Simulation summary

We ran DFT-r2SCAN on FeB-type NiY [Pnma] (relaxed using the r2SCAN functional, b the shortest axis and a the longest) and found that its areal ballistic conductance for transport normal to the (001) plane is 0.360 ×10¹⁵ S/m², its areal ballistic conductance for transport normal to the (100) plane is 0.504 ×10¹⁵ S/m², its areal ballistic conductance for transport normal to the (010) plane is 0.557 ×10¹⁵ S/m², its areal ballistic conductance for transport normal to the (110) plane is 0.574 ×10¹⁵ S/m², its areal ballistic conductance for transport normal to the (101) plane is 0.431 ×10¹⁵ S/m² and its areal ballistic conductance for transport normal to the (011) plane is 0.493 ×10¹⁵ S/m².